Simulation summary

[RPBE on r²SCAN+rVV10 geometries] shorted capacitor of wurtzite Al0.67Sc0.33N (0001) on Ti-ended TiN(111) and under W(110), 8 cation planes thick, ordered alloy with zigzag chains of the rarer cation, rock-salt TiN and bcc W strained to fit the film, abrupt single-domain model (remark: not checked against measurements; the bottom electrode is strained by up to 5.6%; such voltages were far off in lab checks, mostly with the wrong sign): V_built-in (top-electrode minus bottom-electrode electron barrier, zero electric displacement) = 0.01 V